Calculated properties

TM predicts that BaO9Sc4Sr2 in #166 (remark: doubtful: the cell and its end members may not have kept one structure) has a formation energy referenced to the R-3m phases of Ba3Sc4O9 and Sr3Sc4O9 of -6.891 meV/atom.